DFT results

BaCaZnBi2 in Cmc21, (100) surface, 4.8 Å film
functional: vdW-DF3-opt1
electron affinity: 2.67 eV

MgZn2S2Te in Imm2, (100) surface plane, film 4.0 angstroms in thickness
functional: r²SCAN
electron affinity: 3.06 eV

SrAgBi in F-43m, (110) surface plane, film 7.5 angstroms in thickness
functional: HISS+SOC
electron affinity: 3.19 eV

Hf2RuPdBi2 in I-42d, (010) surface, 9.0 Å film
functional: HSE
electron affinity: 3.80 eV

ScInN2 in Pmc21, (010) surface, 12.2 Å film
functional: HSE
electron affinity: 3.54 eV

BaAgSbSe3 in P21/m, (010) surface plane, film 8.5 angstroms in thickness
functional: GGA-PBEsol
electron affinity: 3.29 eV

CaZnAs in C2/m, (010) surface, 6.3 Å film
functional: HSE12s
electron affinity: 3.10 eV

IrSF in P3m1, sheet, 1 layer
functional: HISS
remark: doubtful
electron affinity: 3.52 eV

germanium diarsenide (GeAs2), neutral As-site vacancy (VAs) (site 4 of 4) in a sheet, 48-atom supercell
functional: WC
electron affinity: 4.86 eV

CuSe2Cl in P21/c, two-dimensional crystal, N = 3 layers
functional: HSE06+D3(BJ)
electron affinity: 4.79 eV

BaNiO2 in Cmcm, (100) surface plane, film 11.3 angstroms in thickness
functional: GAM
electron affinity: 2.77 eV

LiH2N, two-dimensional crystal
functional: GGA-PBEsol
electron affinity: 1.47 eV

AgBSe2, Ga substituting for B in a sheet, 1 in 8
functional: HISS
remark: doubtful
electron affinity: 3.53 eV

In3P2As in C2, (100) surface, 6.3 Å film
functional: HSE
electron affinity: 4.30 eV

CaAl2Si2-type BaMg2As2 in P-3m1, (11-20) surface, 6.7 Å film
functional: r2SCAN+rVV10
electron affinity: 2.98 eV

CsTiSeS2 in P-1, (100) surface plane, film 16.1 angstroms in thickness
functional: HSE
electron affinity: 3.66 eV

NbVO5 in P4/nmm, (100) surface plane, film 16.9 angstroms in thickness
functional: HSE
electron affinity: 5.37 eV

Zr2Se3Te, two-dimensional crystal
functional: MS-B86bl
electron affinity: 4.91 eV

potassium hexafluorobromate (KBrF6) in R-3m, (11-20) surface plane, film 11.5 angstroms in thickness
functional: r²SCAN
electron affinity: 4.48 eV

CsVI3 in P63/mmc, (10-10) surface plane, film 6.9 angstroms in thickness
functional: HSE12
remark: not the ground state
electron affinity: 1.36 eV

SrScCuSeTe2 in Cmcm, (110) surface plane, film 11.9 angstroms in thickness
functional: optB86b-vdW
electron affinity: 4.04 eV

CdHgS2 in R3m, (11-20) surface, 8.3 Å film
functional: HSE06@PBE
electron affinity: 4.43 eV

TlAu3O6 in C2/m, two-dimensional crystal, 1 ML
functional: HSE06+D3
electron affinity: 4.28 eV

RbKMgH4 in I4mm, (100) surface plane, film 4.1 angstroms in thickness
functional: DFT-LDA
electron affinity: 0.58 eV